formula & symmetry & theory & unit-cell parameter a [Å] & lattice constant c [Å] & ρ [g/cc] & average nearest-neighbor distance [Å] & shortest W nearest-neighbour distance [Å] & longest W–neighbour distance in the first coordination sphere [Å] \\
\hline
TiWCr2C2 & P4mm & PBEsol & 3.021 & 7.005 & 9.344 & 1.980 & 2.098 & 2.136 \\